Computed values

* In2Ga3AlAs6 (#8), +0.5% biaxial strain in the (001) plane: HSE06 calculated smallest direct gap 0.991 eV
* Ta2NbN3 (#155), +1.6% biaxial strain in the (10-10) plane: r2SCAN energy relative to the unstrained cell 13.30 meV/atom, mean in-plane stress, positive in tension 12.05 GPa
* HgZn4S5 (#160): Stillinger-Weber (force field) shear modulus (Hill average) 23.88 GPa, Young's modulus (Hill average) 65.17 GPa, Poisson's ratio (Hill average) 0.364, longitudinal speed of sound in a polycrystal 4.744 km/s, transverse speed of sound in a polycrystal 2.192 km/s, elastic Debye temperature 267.4 K
* ZrNb5N6 (#155), +4.5% biaxial strain in the (10-10) plane, other dimensions held: optB88-vdW (remark: doubtful: the average over energy may be far from the value at the Fermi level itself, and can even change the other way) density of states within about 0.4 eV of the Fermi level 0.313 states/eV per atom
* Li4AgF5 (#139): SevenNet-l3i5 (machine-learned potential) (remark: without LO-TO splitting) top optical phonon 531 cm-1
* In2GaAlSe6 (#146): RPBE (remark: doubtful) density of states within about 0.2 eV of the Fermi level 0.016 states/eV per atom
* WTe2, atomically thin sheet, -1.5% biaxial strain in its plane: PBEsol mean distance to the nearest neighbour 2.719 Å, height between the outermost atoms 4.194 Å, shortest distance from W to its first shell of neighbours 2.689 Å, longest distance from W to its first shell of neighbours 2.787 Å
* seifertite (SiO2) (#60): PBE lowest optical phonon at the zone centre (negative if imaginary) 336.3 cm⁻¹, mean electronic relative permittivity 3.539, long-wavelength refractive index (mean over directions) 1.881; vs experiment: SiO2 (amorphous): electronic permittivity 2.13; SiO2 (α-quartz, P3121): refractive index 1.5442 (at 589.2 nm)
* CoNiCuGa (#216): PBE net moment 0.24 μB/atom
* Cd3SeTe2 (#44), +0.75% biaxial strain in the (010) plane: r2SCAN lattice constant a 4.578 Å, lattice constant b 13.53 Å, lattice constant c 6.448 Å, density 5.582 g/cm³, mean distance to the nearest neighbour 2.730 Å, shortest distance from Se to its first shell of neighbours 2.668 Å
* NiCuAl (#156): SevenNet-0 (machine-learned potential) volume 12.5 Å³/atom
* TiSnS4 (#7), +2.4% biaxial strain in the (001) plane: PBEsol energy relative to the unstrained cell 4.822 meV/atom, mean in-plane stress, positive in tension 1.507 GPa